Computed values

Within rev-vdW-DF2, the band of the bend of NH bonded to two Si (2 modes per cell) at the reacting site before the step N-H* + SiH2I2 → N-SiH2I* + HI on β-Si3N4(0001) with 6.0 NH2/nm² and 6.0 NH/nm² (in-plane cell area of 1.5 nm²) (remark: such values missed their lab check in r2SCAN+rVV10) is found to have an intensity-weighted band centre (harmonic) of 1185 cm-1.
The band of the twist of SiH2 bonded to Cl and Ge (one mode per cell) at the reacting site after the step SiH2Cl2(g) → SiH2Cl* + Cl* (at two bonded surface atoms (bare Ge and bare Ge)) on Si(110) slab with H atoms on the remaining surface sites (in-plane cell area of 1.3 nm²) was studied in DFT (PBEsol) (remark: the product may have lower forms), where its harmonic normal-mode frequency equals 649 cm-1.
Within r2SCAN+rVV10, the band of the wag of NH2 bonded to Si (mixed with the Si-N stretch of NH2 bonded to Si; 2 modes per cell) at the reacting site after the step N-H* + HfCl4 → N-HfCl3* + HCl on low-cristobalite SiO2(101) (NH2 coverage: 4.9 nm⁻²) (in-plane cell area of 1.6 nm²) (remark: such values missed their lab check in r2SCAN+rVV10; one of several forms of this termination; the product may have lower forms; less sure, as it couples to atoms that were held) is found to have an intensity-weighted band centre (harmonic) of 610 cm-1 and a harmonic wavenumber after deuteration (H → D) of 478 cm-1.